DFT results

Co1 Ir1 Ni4 Rh2 (space group P2/m, No. 10) was studied in r²SCAN, where its Co 3d partial density of states at the Fermi level per eV per Co atom equals 1.03, its Ni 3d partial density of states at the Fermi level per eV per Ni atom equals 0.91, its Rh 4d partial density of states at the Fermi level per eV per Rh atom equals 0.75 and its Ir 5d partial density of states at the Fermi level per eV per Ir atom equals 0.90.
Rh3 Ti1 Zn2 (space group Cmmm, No. 65) was studied in r²SCAN, where its Ti 3d partial density of states at the Fermi level per eV per Ti atom equals 0.22, its Rh 4d partial density of states at the Fermi level per eV per Rh atom equals 0.30 and its Zn 3d partial density of states at the Fermi level per eV per Zn atom equals 0.009.
Ca2 Ga1 Pd4 Sn3 (space group P-4m2, No. 115) was studied in r²SCAN, where its Ca 3d partial density of states at the Fermi level per eV per Ca atom equals 0.45, its Pd 4d partial density of states at the Fermi level per eV per Pd atom equals 0.27, its Ga 4s partial density of states at the Fermi level per eV per Ga atom equals 0.058, its Ga 4p partial density of states at the Fermi level per eV per Ga atom equals 0.58, its Sn 5s partial density of states at the Fermi level per eV per Sn atom equals 0.046 and its Sn 5p partial density of states at the Fermi level per eV per Sn atom equals 0.62.
B4 Mn1 Nd1 (space group Pbam, No. 55) was studied in r²SCAN, where its Nd 5d partial density of states at the Fermi level per eV per Nd atom equals 0.23, its Mn 3d partial density of states at the Fermi level per eV per Mn atom equals 0.75 and its B 2p partial density of states at the Fermi level per eV per B atom equals 0.12.
Within r²SCAN, Hf3 In1 Tc2 (space group P4/mmm, No. 123) is found to have a Hf 5d partial density of states at the Fermi level per eV per Hf atom of 0.49, a Tc 4d partial density of states at the Fermi level per eV per Tc atom of 0.32, an In 5s partial density of states at the Fermi level per eV per In atom of 0.011 and an In 5p partial density of states at the Fermi level per eV per In atom of 0.25.
Y2CuGa (space group P4/mmm) was studied in r²SCAN, where its Y 4d partial density of states at the Fermi level per eV per Y atom equals 0.95, its Cu 3d partial density of states at the Fermi level per eV per Cu atom equals 0.14, its Ga 4s partial density of states at the Fermi level per eV per Ga atom equals 0.019 and its Ga 4p partial density of states at the Fermi level per eV per Ga atom equals 0.41.
Sr3Pd3Au (space group C2/m) was studied in r²SCAN, where its Sr 4d partial density of states at the Fermi level per eV per Sr atom equals 0.27, its Pd 4d partial density of states at the Fermi level per eV per Pd atom equals 0.14 and its Au 5d partial density of states at the Fermi level per eV per Au atom equals 0.074.
Within r²SCAN, Ni2PtZn2 (space group C2/m) is found to have a Ni 3d partial density of states at the Fermi level per eV per Ni atom of 1.03, a Pt 5d partial density of states at the Fermi level per eV per Pt atom of 0.48 and a Zn 3d partial density of states at the Fermi level per eV per Zn atom of 0.013.
Within r²SCAN, C3 Sc4 Sn3 Ti2 (space group C2/c, No. 15) is found to have a Sc 3d partial density of states at the Fermi level per eV per Sc atom of 0.44, a Ti 3d partial density of states at the Fermi level per eV per Ti atom of 0.64, a Sn 5s partial density of states at the Fermi level per eV per Sn atom of 0.023, a Sn 5p partial density of states at the Fermi level per eV per Sn atom of 0.19 and a C 2p partial density of states at the Fermi level per eV per C atom of 0.036.
Au8 Pd1 Pt2 (space group C2/m, No. 12) was studied in r²SCAN, where its Pd 4d partial density of states at the Fermi level per eV per Pd atom equals 0.27, its Pt 5d partial density of states at the Fermi level per eV per Pt atom equals 0.46 and its Au 5d partial density of states at the Fermi level per eV per Au atom equals 0.083.
La5PdTe4 (space group I4/mmm) was studied in r²SCAN+rVV10, where its La 5d partial density of states at the Fermi level per eV per La atom equals 1.05, its La 4f partial density of states at the Fermi level per eV per La atom equals 0.14, its Pd 4d partial density of states at the Fermi level per eV per Pd atom equals 0.18, its Te 5s partial density of states at the Fermi level per eV per Te atom equals 0.003 and its Te 5p partial density of states at the Fermi level per eV per Te atom equals 0.055.
Ti2V3Al3 (space group Pmmm) was studied in r²SCAN, where its Ti 3d partial density of states at the Fermi level per eV per Ti atom equals 0.61, its V 3d partial density of states at the Fermi level per eV per V atom equals 0.58 and its Al 3p partial density of states at the Fermi level per eV per Al atom equals 0.12.
Within r²SCAN, YHf4S8 (space group R-3m) is found to have an Y 4d partial density of states at the Fermi level per eV per Y atom of 0.37, a Hf 5d partial density of states at the Fermi level per eV per Hf atom of 0.61 and a S 3p partial density of states at the Fermi level per eV per S atom of 0.081.
Ni7GeSb2 (space group I4/mmm) was studied in r²SCAN, where its Ni 3d partial density of states at the Fermi level per eV per Ni atom equals 0.28, its Ge 4s partial density of states at the Fermi level per eV per Ge atom equals 0.014, its Ge 4p partial density of states at the Fermi level per eV per Ge atom equals 0.20, its Sb 5s partial density of states at the Fermi level per eV per Sb atom equals 0.016 and its Sb 5p partial density of states at the Fermi level per eV per Sb atom equals 0.24.
Within r²SCAN, Mg2 Mn1 Ni3 (space group P6_3/mmc, No. 194) is found to have a Mn 3d partial density of states at the Fermi level per eV per Mn atom of 0.33 and a Ni 3d partial density of states at the Fermi level per eV per Ni atom of 0.46.
Ca8 Ga1 Mg2 (space group C2/m, No. 12) was studied in r²SCAN, where its Ca 3d partial density of states at the Fermi level per eV per Ca atom equals 0.76, its Ga 4s partial density of states at the Fermi level per eV per Ga atom equals 0.016 and its Ga 4p partial density of states at the Fermi level per eV per Ga atom equals 0.72.